Formula, Symmetry, Method, Volume [Å³ per atom]
Sn2SSe3, R-3m, rev-vdW-DF2, 26
Ru2CoCuAl2, P4/mmm, DFT (PBEsol), 12
BaBi2B2O7, R32, DFT (PBEsol), 14
tetragonal Cr5MoGe2, "P-4m2, tetragonal", SevenNet-l3i5 (machine-learned potential), 13
Ru2AlP, Cmcm, r2SCAN+rVV10, 13
orthorhombic ordered In0.4Ga0.6As0.2Sb0.8, "Imm2, orthorhombic", SevenNet-l3i5 (machine-learned potential), 31
monoclinic K2AgAuSeS, "Cm, monoclinic", r2SCAN meta-GGA, 26
monoclinic VSnS2Se2, "P2/m, monoclinic", rev-vdW-DF2, 22